Computed values

compound & system & functional & remark & result \\
\hline
Hf$_{0.5}$Zr$_{0.5}$O$_2$ (orthorhombic, (100) orientation) on SiO$_2$ (amorphous) & O vacancy with 2 Al in place of Hf and Zr beside it (charge -2; 1.0 Å into the orthorhombic Hf0.5Zr0.5O2 from the interface; nearest its centre are O at 1.9 Å, Si at 1.9 Å and Al at 2.0 Å) in a stack & PBEsol on HSE06 geometries & atoms' shifts narrowly missed their lab check; one small model of the interface; the alloy is an ordered stand-in & change in initial-state O 1s binding energy caused by the defect at one atom 1.9 Å from its centre -0.82 eV; change in initial-state Si 2p binding energy caused by the defect at one atom 1.9 Å from its centre -1.39 eV; change in initial-state O 1s binding energy caused by the defect at one atom 2.1 Å from its centre -0.57 eV; initial-state ΔBE(O 1s) due to the defect (single atom, 3rd highest ΔBE of 3 site types 2.6 Å from defect center) -0.59 eV; defect-induced O 1s BE shift without final-state effects (one atom 2.6 Å from the defect center, 2nd highest signed value of the 3 site types there) -0.48 eV; initial-state O 1s BE shift due to the defect for the atom with the highest of 3 distinct values 2.6 Å from its center -0.41 eV \\
otherwise H-passivated Ge(111) surface & reaction F* + H* → HF(g) (recombinative desorption) at two neighbouring top atoms (Ge-F and Sn-H), lateral cell area of 1.25 nm² & r2SCAN+rVV10 & not checked against measurements & reaction energy with products at infinite separation 1.64 eV; reaction energy to the adsorbed products, before desorption 1.26 eV; desorption energy E$_{des}$ (gaseous product) 0.38 eV \\
interstitial O near the SiO$_2$/GaN(1$\bar{1}$00) interface & 5.4 Å into the GaN from interface 1, bonded to 4 Ga at charge +2, bonded to 1 Ga + 1 N at charge 0 & r2SCAN meta-GGA & one site in one model; includes a wider rearrangement of the stack; the defect moves or rebonds away from this site; the same calculation in HSE06 missed its lab check & effective Hubbard correlation energy U of the defect at charge +1 0.19 eV \\
bare p(2×2)-reconstructed Si$_{0.5}$Ge$_{0.5}$(100) surface with buckled dimers & one impact of a neutral 50 eV Ar atom, incident at 30° from the normal, on a line that passes 1.60 Å from Ge 1.5 Å below the top and 0.75 Å from Ge 2.9 Å below the top, slab at 0 K, depths below the host's highest atom, negative above it & r2SCAN molecular dynamics & one trajectory, not a mean & kinetic energy carried by the projectile 26.8 fs into the trajectory 32.75 eV; kinetic energy carried by the projectile 31.3 fs into the trajectory 16.55 eV; kinetic energy carried by the projectile 49 fs into the trajectory 16.82 eV; kinetic energy carried by the projectile 72 fs into the trajectory 13.60 eV; kinetic energy carried by the projectile 103.2 fs into the trajectory 15.10 eV; kinetic energy carried by the projectile 125.8 fs into the trajectory 15.61 eV \\
In-Zn-O in the amorphous phase (In:Zn at. ratio 2:1) & In atom (bonded to 5 O; 3.05 Å from the defect) at interstitial H (charge -1; as H on metal; nearest metals In at 1.9 Å, In at 2.0 Å, Zn at 2.9 Å, In at 3.1 Å and In at 3.1 Å) & r2SCAN meta-GGA & such values missed their lab check, which had only other elements; a learned potential made the glass; usually not the lowest form at this charge & QCC C_Q for In-115 200 MHz; electric field gradient asymmetry parameter 0.19 \\
Ru(0001) with hcp-site O at one-quarter-monolayer coverage in a (2×2) arrangement & band of the bend of CH bonded to two C and Pt (mixed with the C-C stretch of CH bonded to two C and Pt; antisymmetric deformation of CH3 bonded to Pt; the highest in wavenumber of 5 such; one mode per cell) at the reacting site after the step Pt(MeCp)Me3 → C9H15Pt* + H* (Pt(MeCp)Me3 dissociates at a C-H bond of the ring's methyl), A$_{cell}$ = 1.0 nm² & DFT (PBEsol) & such values missed their lab check in r2SCAN+rVV10; the product may have lower forms & wave number (harmonic) 1403 cm-1 \\
Ga-Zn-O in the amorphous phase (Ga:Zn at. ratio 5:1) & 11 O atoms (those within 4 Å of the defect) at interstitial H (charge -1; as H on metal; nearest metals Ga at 1.6 Å, Zn at 2.0 Å, Ga at 3.1 Å, Zn at 3.1 Å and Zn at 3.2 Å) & r2SCAN meta-GGA & not checked against measurements; a learned potential made the glass; usually not the lowest form at this charge; includes a lasting rearrangement of the glass; without the cell's charged background, about 0.2 eV higher per unit of positive charge & average initial-state O 1s BE shift vs. the same atoms in the defect-free cell -0.17 eV \\
amorphous Ga2O3 & O atom (bonded to 3 Ga; 3.37 Å from the defect) at interstitial H (charge -1; as H on metal; nearest metals Ga at 1.6 Å, Ga at 2.3 Å, Ga at 3.0 Å, Ga at 3.1 Å and Ga at 3.2 Å) & r2SCAN meta-GGA & such values missed their lab check; a learned potential made the glass; usually not the lowest form at this charge & C_Q(¹⁷O) 4.18 MHz; electric field gradient asymmetry parameter 0.87 \\
antimonselite (antimony selenide) & Pt atom occupying a Sb lattice site, 4c site, 6-fold coordinated by selenium, average site–Se distance 2.95 Å & HSE06 hybrid DFT & - & nearest-neighbour distance d$_{NN}$ of Pt (neighbour: Se), charge +3 2.44 Å; off-center distance of the Pt dopant, charge state +3 0.65 Å; nearest-neighbour distance d$_{NN}$ of Pt (neighbour: Se), charge -1 2.43 Å; off-center distance of the Pt dopant, charge state -1 1.09 Å; nearest-neighbour distance d$_{NN}$ of Pt (neighbour: Se), charge -3 2.43 Å; off-center distance of the Pt dopant, charge state -3 1.82 Å \\
(In, Nb) co-doped SrTiO$_3$ perovskite (1 In and 1 Nb on Ti sites per 8 f.u.) & stress-free P1 structure, lowest-energy arrangement identified & DFT (PBEsol) & not checked against measurements & min. optical phonon freq. at Γ (40 atoms/cell, no NAC) 41 cm-1; maximum optical phonon frequency at Γ (40-atom cell, LO–TO splitting neglected) 822 cm-1 \\
(111)-oriented germanium in which every top surface atom carries one H atom & etch step (*Ge)SiF3 + HCl(g) → *GeH + SiClF3(g) (HCl breaking the last Si-Ge back bond), 1.25 nm² slab model & r2SCAN+rVV10 & not checked against measurements & E$_{ads}$ of the reactant (negative if bound) -0.19 eV; E(separated products) − E(separated reactants) -0.57 eV; ΔE (separated reactants → adsorbed products) -0.76 eV; desorption energy E$_{des}$ of the volatile product 0.19 eV \\
the reactant complex of the gas-phase protolysis PtF6 + CH3C(O)OH → Pt(CH3C(O)O)F5 + HF & triplet & ωB97X-D3(BJ) & - & H–F distance (bond formed in the reaction) 1.18 Å; Mayer bond order of the new H–F bond made by the reaction 0.45 \\